Calculated properties

bare CoSi2(111), ending in a Si-Co-Si trilayer, reaction [C6H6N]* + Ru(tmm)(CO)3 → [C6H6N]Ru(tmm)(CO)2* + CO (Ru(tmm)(CO)3 = tricarbonyl(trimethylenemethane)ruthenium) at a full inhibitor layer of aniline (bound by aniline → C6H6N* + H*; 3.6 per nm²), less one molecule per cell,, 1.10 nm² cell, gas at 10 Pa by transition-state theory on rev-vdW-DF2//r2SCAN+rVV10 (remark: not checked against measurements; a lower path may exist; from a constrained structure, not a true saddle; with estimated vibrations) -> log10 of the net turnover frequency in s⁻¹ at 150 °C, neglecting competing reactions -24.4, log10 of the net turnover frequency in s⁻¹ at 250 °C, neglecting competing reactions -20.3, log10 of the net turnover frequency in s⁻¹ at 350 °C, neglecting competing reactions -17.5
amorphous SiO<sub>2</sub> with 4.1 OH per 100 Å² of surface, reaction O-H* + Ru(EtCp)2 → O-Ru(EtCp)* + EtCpH (Ru(EtCp)2 = bis(ethylcyclopentadienyl)ruthenium) at a full inhibitor layer of benzotriazole (bound by benzotriazole + OH* → C6H4N3* + H2O; 2.1 per nm²), less one molecule per cell,, A = 1.45 nm², P = 10 Pa by transition-state theory on optB88-vdW//r2SCAN+rVV10 (remark: not checked against measurements; one patch of a glass that a learned potential made; the reference layer relaxed to a lower form; the slab has a lower form; with estimated vibrations) -> log10 of the net turnover frequency in s⁻¹ at 150 °C, neglecting competing reactions -10.0, log10 of the net turnover frequency in s⁻¹ at 250 °C, neglecting competing reactions -7.3, log10 of the net turnover frequency in s⁻¹ at 350 °C, neglecting competing reactions -5.5
clean TiN (100) facet, reaction HfCl4 → HfCl3* + Cl* at a full inhibitor layer of aniline (bound by aniline → C6H6N* + ½ H2; 4.5 per nm²), less one molecule per cell,, A = 1.78 nm², P = 10 Pa by transition-state theory on r2SCAN+rVV10 (remark: not checked against measurements; from a constrained structure, not a true saddle; the top may be a constrained point on the way into the layer; with estimated vibrations) -> log10 of the net turnover frequency in s⁻¹ at 150 °C, neglecting competing reactions 1.2, log10 of the net turnover frequency in s⁻¹ at 250 °C, neglecting competing reactions 0.8, log10 of the net turnover frequency in s⁻¹ at 350 °C, neglecting competing reactions 0.6
bare Ru(0001), reaction TiI4 → TiI3* + I* at a full inhibitor layer of aniline (bound by aniline → C6H6N* + ½ H2; 1.9 per nm²), less one molecule per cell,, 1.57 nm² cell, gas at 10 Pa by transition-state theory on optB88-vdW//r2SCAN+rVV10 (remark: not checked against measurements; an unconfirmed saddle; other bonds change too; with estimated vibrations) -> log10 of the net turnover frequency in s⁻¹ at 250 °C, neglecting competing reactions 4.0, log10 of the net turnover frequency in s⁻¹ at 400 °C, neglecting competing reactions 3.9, log10 of the net turnover frequency in s⁻¹ at 550 °C, neglecting competing reactions 3.9
hydroxylated (-111) surface of monoclinic ZrO<sub>2</sub>, with 4.5 bridging OH groups per nm², reaction O-[C3H9Si]* + HfCl4 → O-HfCl3* + [C3H9Si]Cl at a full inhibitor layer of (dimethylamino)trimethylsilane (bound by SiMe3(NMe2) + H* → SiC3H9* + C2H7N; 3.0 per nm²), A = 1.33 nm², P = 10 Pa by transition-state theory on r2SCAN+rVV10 (remark: not checked against measurements; from a constrained structure, not a true saddle; the top may be a constrained point on the way into the layer; with estimated vibrations) -> log10 of the net turnover frequency in s⁻¹ at 150 °C, neglecting competing reactions -8.6, log10 of the net turnover frequency in s⁻¹ at 250 °C, neglecting competing reactions -7.4, log10 of the net turnover frequency in s⁻¹ at 350 °C, neglecting competing reactions -6.5
clean Cu(100), reaction Ru(EtCp)2 → C14H17Ru* + H* (by C-H scission; Ru(EtCp)2 = bis(ethylcyclopentadienyl)ruthenium) at a full inhibitor layer of (dimethylamino)trimethylsilane (bound by SiMe3(NMe2) → SiC5H14N* + ½ H2; 2.0 per nm²), A = 1.01 nm², P = 10 Pa by transition-state theory on r2SCAN+rVV10 (remark: not checked against measurements; assumes that the H is carried off; crowded by its periodic images; with estimated vibrations) -> log10 of the net turnover frequency in s⁻¹ at 150 °C, neglecting competing reactions -13.1, log10 of the net turnover frequency in s⁻¹ at 250 °C, neglecting competing reactions -10.7, log10 of the net turnover frequency in s⁻¹ at 350 °C, neglecting competing reactions -9.1
clean Co(0001), reaction [C4H9O3P]H* + MoCl5 → [C4H9O3P]MoCl4* + HCl at a full inhibitor layer of butylphosphonic acid (bound by BuPO3H2 → PC4H10O3* + ½ H2; 5.4 per nm²), less one molecule per cell,, A = 1.47 nm², P = 10 Pa by transition-state theory on optB88-vdW//r2SCAN+rVV10 (remark: not checked against measurements; an upper limit; assumes that the by-product leaves freely; each molecule is taken to wait as the bound ion; from a constrained structure, not a true saddle; its electronic state is in doubt; the adsorbed precursor is ionized, so this holds only at about one per cell; the final products' energy is unknown; the top may be a constrained point on the way into the layer; with estimated vibrations) -> log10 of the net turnover frequency in s⁻¹ at 250 °C, neglecting competing reactions -3.5, log10 of the net turnover frequency in s⁻¹ at 400 °C, neglecting competing reactions -2.7, log10 of the net turnover frequency in s⁻¹ at 550 °C, neglecting competing reactions -2.4
amorphous Al<sub>2</sub>O<sub>3</sub> with 7.2 OH per 100 Å² of surface, reaction [C2H5O]* + Mo(NtBu)2(NMe2)2 → NMe2* + [C2H5O]Mo(NtBu)2(NMe2) (Mo(NtBu)2(NMe2)2 = bis(tert-butylimido)bis(dimethylamido)molybdenum) at a full inhibitor layer of ethanol (bound by EtOH + OH* → C2H5O* + H2O; 5.4 per nm²), less one molecule per cell,, A = 1.11 nm², P = 10 Pa by transition-state theory on rev-vdW-DF2//r2SCAN+rVV10 (remark: not checked against measurements; crowded by its periodic images; from a constrained structure, not a true saddle; in the adsorbed product the ligand only bridges to the surface; one patch of a glass that a learned potential made; the constraint may raise the top; the slab has a lower form; with estimated vibrations) -> log10 of the net turnover frequency in s⁻¹ at 150 °C, neglecting competing reactions -19.0, log10 of the net turnover frequency in s⁻¹ at 250 °C, neglecting competing reactions -16.5, log10 of the net turnover frequency in s⁻¹ at 350 °C, neglecting competing reactions -14.7
amorphous MoO<sub>3</sub> with 4.1 OH/nm² (model of the native oxide on Mo), reaction O-H* + Hf(NMe2)4 → O-Hf(NMe2)3* + HNMe2 (Hf(NMe2)4 = tetrakis(dimethylamido)hafnium) at a full inhibitor layer of bis(dimethylamino)dimethylsilane (bound by SiMe2(NMe2)2 + H* → SiC4H12N* + C2H7N; 2.0 per nm²), A = 1.46 nm², P = 10 Pa by transition-state theory on HSE06-D3(BJ)//r2SCAN+rVV10 (remark: not checked against measurements; from a constrained structure, not a true saddle; one patch of a glass that a learned potential made; the true top may be higher; with estimated vibrations) -> log10 of the net turnover frequency in s⁻¹ at 150 °C, neglecting competing reactions 4.1, log10 of the net turnover frequency in s⁻¹ at 250 °C, neglecting competing reactions 4.1
W(110), with half a layer of O in threefold hollows (2×1), reaction Ru(EtCp)2 → C14H17Ru* + H* (by C-H scission, on the surface's metal atoms; Ru(EtCp)2 = bis(ethylcyclopentadienyl)ruthenium) at a full inhibitor layer of butanethiol (bound by BuSH → C4H9S* + ½ H2; 5.3 per nm²), 1.70 nm² cell, gas at 10 Pa by transition-state theory on optB88-vdW//r2SCAN+rVV10 (remark: not checked against measurements; from a constrained structure, not a true saddle; the final products' energy is unknown; with estimated vibrations) -> log10 of the net turnover frequency in s⁻¹ at 150 °C, neglecting competing reactions -68.5, log10 of the net turnover frequency in s⁻¹ at 250 °C, neglecting competing reactions -55.6, log10 of the net turnover frequency in s⁻¹ at 350 °C, neglecting competing reactions -46.8
amorphous HfO<sub>2</sub> with 6.7 OH per 100 Å² of surface, reaction O-H* + Hf(NMe2)4 → O-Hf(NMe2)3* + HNMe2 (Hf(NMe2)4 = tetrakis(dimethylamido)hafnium) at a full inhibitor layer of 1-octanethiol (bound by OctSH + OH* → C8H17S* + H2O; 4.2 per nm²), less one molecule per cell,, A = 1.19 nm², P = 10 Pa by transition-state theory on r2SCAN+rVV10 (remark: not checked against measurements; a surface atom is drawn up, over an unknown barrier; an unconfirmed saddle; one patch of a glass that a learned potential made; the separated products may be too high; with estimated vibrations) -> log10 of the net turnover frequency in s⁻¹ at 150 °C, neglecting competing reactions -18.2, log10 of the net turnover frequency in s⁻¹ at 250 °C, neglecting competing reactions -15.8, log10 of the net turnover frequency in s⁻¹ at 350 °C, neglecting competing reactions -14.1
amorphous InGaZnO<sub>4</sub> with 6.9 OH per 100 Å² of surface, reaction [C6H6N]* + Ru(tmm)(CO)3 → [C6H6N]Ru(tmm)(CO)2* + CO (Ru(tmm)(CO)3 = tricarbonyl(trimethylenemethane)ruthenium) at a full inhibitor layer of aniline (bound by aniline + OH* → C6H6N* + H2O; 4.3 per nm²), A = 1.16 nm², P = 10 Pa by transition-state theory on HSE06-D3(BJ)//r2SCAN+rVV10 (remark: not checked against measurements; from a constrained structure, not a true saddle; one patch of a glass that a learned potential made; the final products' energy is unknown; the slab has a lower form; with estimated vibrations) -> log10 of the net turnover frequency in s⁻¹ at 150 °C, neglecting competing reactions -46.2, log10 of the net turnover frequency in s⁻¹ at 250 °C, neglecting competing reactions -37.6, log10 of the net turnover frequency in s⁻¹ at 350 °C, neglecting competing reactions -31.6
ZnO(0001) (wurtzite, hydroxylated, bridging OH 5.6/nm²), reaction O-H* + Hf(NMe2)4 → O-Hf(NMe2)3* + HNMe2 (Hf(NMe2)4 = tetrakis(dimethylamido)hafnium) at a full inhibitor layer of (dimethylamino)trimethylsilane (bound by SiMe3(NMe2) + H* → SiC3H9* + C2H7N; 2.8 per nm²), A = 1.44 nm², P = 10 Pa by transition-state theory on optB88-vdW//r2SCAN+rVV10 (remark: not checked against measurements; the polar slab has an unscreened field; with estimated vibrations) -> log10 of the net turnover frequency in s⁻¹ at 150 °C, neglecting competing reactions -37.3, log10 of the net turnover frequency in s⁻¹ at 250 °C, neglecting competing reactions -31.6, log10 of the net turnover frequency in s⁻¹ at 350 °C, neglecting competing reactions -27.7
clean Rh(111), reaction MoCl5 → MoCl4* + Cl* at a full inhibitor layer of (dimethylamino)trimethylsilane (bound by SiMe3(NMe2) → SiC5H14N* + ½ H2; 2.0 per nm²), A = 0.99 nm², P = 10 Pa by transition-state theory on rev-vdW-DF2//r2SCAN+rVV10 (remark: not checked against measurements; an unconfirmed saddle; its electronic state is in doubt; r2SCAN+rVV10's magnetism here may be an artefact; the inhibitors move aside, over an unknown barrier; the product can fall back, so it assumes a further step that takes 1 s; with estimated vibrations) -> log10 of the net turnover frequency in s⁻¹ at 250 °C, neglecting competing reactions -3.6, log10 of the net turnover frequency in s⁻¹ at 400 °C, neglecting competing reactions -2.7, log10 of the net turnover frequency in s⁻¹ at 550 °C, neglecting competing reactions -2.1
OH-terminated disordered RuO<sub>2</sub> layer on Ru(0001) at 3.8 OH/nm², modelling native ruthenium oxide, reaction O-H* + Ru(EtCp)2 → O-Ru(EtCp)* + EtCpH (Ru(EtCp)2 = bis(ethylcyclopentadienyl)ruthenium) at a full inhibitor layer of pyridine (bound by pyridine → pyridine*; 1.9 per nm²), less one molecule per cell,, A = 1.57 nm², P = 10 Pa by transition-state theory on rev-vdW-DF2//r2SCAN+rVV10 (remark: not checked against measurements; its electronic state is in doubt; one patch of a glass that a learned potential made; with estimated vibrations) -> log10 of the net turnover frequency in s⁻¹ at 150 °C, neglecting competing reactions -10.8, log10 of the net turnover frequency in s⁻¹ at 250 °C, neglecting competing reactions -8.1, log10 of the net turnover frequency in s⁻¹ at 350 °C, neglecting competing reactions -6.9
wurtzite CoO(0001) with 5.7 bridging OH per nm² (a model of cobalt's native oxide), reaction HfCl4 → HfCl3* + Cl* at a full inhibitor layer of (dimethylamino)trimethylsilane (bound by SiMe3(NMe2) + H* → SiC3H9* + C2H7N; 2.8 per nm²), less one molecule per cell,, 1.40 nm² cell, gas at 10 Pa by transition-state theory on optB88-vdW//r2SCAN+rVV10 (remark: not checked against measurements; the product can fall back, so it assumes a further step that takes 1 s; this method nearly closes the oxide's gap; with estimated vibrations) -> log10 of the net turnover frequency in s⁻¹ at 150 °C, neglecting competing reactions 1.0, log10 of the net turnover frequency in s⁻¹ at 250 °C, neglecting competing reactions 1.0, log10 of the net turnover frequency in s⁻¹ at 350 °C, neglecting competing reactions 1.1